Within HSE, oxygen vacancy in low-density amorphous InGaZnO4 (5.53 g/cm³) (168-atom sample no. 6, Fermi level at the conduction band minimum, against ½O2) (remark: a learned potential made the glass; not checked against measurements) is found to have a sum of the lowest formation energy and the long-range migration barrier, charge +2 of 3.73 eV.
O-vacancy defect in an a-Ga-Zn-O film composition of Ga:Zn = 1:2 (atomic) (156-atom sample no. 1, Fermi level at the conduction band minimum, against ½O2) was studied in HISS (remark: a learned potential made the glass; not checked against measurements), where its sum of the lowest formation energy and the long-range migration barrier, charge +2 equals 5.48 eV.
O-vacancy defect in an a-In-Zn-O film composition of In:Zn = 2:1 (atomic) (168-atom sample no. 8, Fermi level at the conduction band minimum, against ½O2) was studied in HISS (remark: a learned potential made the glass; not checked against measurements; the highest saddle's energy is only estimated; corrected for the glass's own relaxation), where its sum of the lowest formation energy and the long-range migration barrier, charge +2 equals 3.70 eV.